First-principles data

## anatase TiO₂:Cl (I41/amd) with Cl_O on 0.781% of O sites, 4.6×10²⁰ cm⁻³, periodic array of neutral dopants, at the undoped r2SCAN lattice, a competing form, site symmetry mm2
r2SCAN results
remark: not checked against measurements
energy relative to the preferred form with site symmetry m: 0.10 eV
average first-shell distance around chlorine: 2.340 Å
length of the shortest bond to chlorine: 2.270 Å
max. Cl NN distance: 2.481 Å
distance of Cl from the ideal lattice position: 0.42 Å

## MgZnO2 (Pmc21) with F on 6.25% of the O sites (2.6×10²¹ cm⁻³), ordered alloy, periodic array of neutral dopants, site beside 2 Mg and 2 Zn, at the undoped r2SCAN lattice, a competing form, moved to the site beside 2 Mg and 2 Zn, site symmetry m
r2SCAN results
remark: not checked against measurements
energy relative to the preferred form with site symmetry m: 0.03 eV
average first-shell distance around fluorine: 2.133 Å
length of the shortest bond to fluorine: 1.980 Å
max. F NN distance: 2.317 Å
distance of F from the ideal lattice position: 0.10 Å